1. ZrO2 in the tetragonal P42/nmc structure with In replacing 6.25% of the cations, charge-balanced by vacancies on 1.56% of the O sites, on a (111) polar-phase template at +2% epitaxial strain, in its own energetically favored orientation, one Zr30In2O63 quasirandom configuration: r2SCAN+rVV10 (remark: the tetragonal cell is distorted, and is tetragonal only on average) mean bond length around In 2.177 Å